Simulation summary

| Crystal | Symmetry | System | Functional | Result |
|---|---|---|---|---|
| LiCN | Pnma | - | HSE06 | largest Li–ligand distance in the first coordination shell 2.150 Å |
| LiAuH$_{2}$S$_{2}$ | No. 6 | - | PBEsol | largest Li–ligand distance in the first coordination shell 3.044 Å |
| LiScTaCoCu$_{2}$Al$_{3}$ | No. 6 | (001) in-plane biaxial strain of -0.8% | r²SCAN | largest Li–ligand distance in the first coordination shell 3.024 Å; strain perpendicular to the (001) plane 0.821 % |
| lithium cadmium iodide LiCdI$_{3}$ | No. 12 | +1.6% uniaxial deformation along [100] | HSE06+D3 | largest Li–ligand distance in the first coordination shell 3.083 Å |
| Li$_{5}$NBr$_{2}$ | No. 71 | - | HSE06 | largest Li–ligand distance in the first coordination shell 1.941 Å |
| LiCuZnHfS$_{4}$ | No. 16 | +2% uniaxial deformation along [010] | HSE06 | largest Li–ligand distance in the first coordination shell 2.410 Å; mean lateral strain ε$_{lat}$ -0.700 % |
| lithium cobalt nitride LiCoN | No. 31 | (010) in-plane biaxial strain of +3% | r²SCAN | largest Li–ligand distance in the first coordination shell 2.018 Å; strain perpendicular to the (010) plane -2.459 % |